Calculated properties

Calculations on a vacancy on the C site near the SiO₂-on-4H-SiC(112̄0) interface (4-fold Si-coordinated site in 4H-SiC, 5.3 Å away from interface 1) with r2SCAN meta-GGA (remark: one site in one model; the same calculation in HSE06 missed its lab check) yield an effective correlation energy U (charge +1) of 0.21 eV, an effective correlation energy U (charge 0) of 1.04 eV and an effective correlation energy U (charge -1) of 0.07 eV.